DFT results

We ran PET-OMAD-S (machine-learned potential) on AlCNi3 (No. 221) (+1.5% uniaxial strain along [110]) and found that its atomic volume is 10.4 Å^3/atom.
When GeSb2S4 (No. 119) is calculated with PBEsol, the atomic volume is 22.4 Å^3/atom.
When Ni3Cd3AlAs (No. 25) is calculated with PET-OMat-S (machine-learned potential), the atomic volume is 16.2 Å^3/atom.
When Cd2ZnS2Se (Imm2) (-1.6% biaxial strain in the (010) plane) is calculated with Stillinger-Weber (force field), the atomic volume is 23.6 Å^3/atom.